Computed values

Task: estimate the PET-OMat-S (machine-learned potential) result for the (100) surface of TlNiO3 [Pnma] (5.3 Å film).
Answer: γ_surf 0.8 J/m²

Q: What does DFT-LDA give for the (1 0 0) Mg5HfAu6 surface [C2/m] (7.0 Å film) (remark: doubtful: it includes the strain energy of another functional's geometry)?
A: The γ_surf is 1.0 J/m².

Task: estimate the EAM (force field) result for the (0 0 1) Ti4W surface [P21/m] (20.7 Å film).
Answer: γ_surf 1.5 J/m²

Q: What does r²SCAN+rVV10 give for the (10-11) Sn4Bi2P surface [R-3m] (7.4 Å film) (remark: doubtful: it includes the strain energy of another functional's geometry)?
A: The γ_surf is 0.5 J/m².

Task: estimate the r²SCAN+rVV10 result for the (100) surface of CrCu8 [I4/mmm] (7.6 Å film).
Answer: γ_surf 2.1 J/m²

Task: estimate the OFR2 result for the (1 0 0) SrPdIn4 surface [P21/m] (8.8 Å film) (remark: doubtful: it includes the strain energy of another functional's geometry).
Answer: γ_surf 0.8 J/m²

Q: What does r²SCAN give for the (1 0 0) Y2ScIn2 surface [P4/mbm] (7.8 Å film)?
A: The γ_surf is 1.4 J/m².

Q: What does DFT-LDA give for the (0 1 0) In2Ga3AsSb4 surface [Imm2] (4.4 Å film) (remark: doubtful: it includes the strain energy of another functional's geometry)?
A: The γ_surf is 0.5 J/m².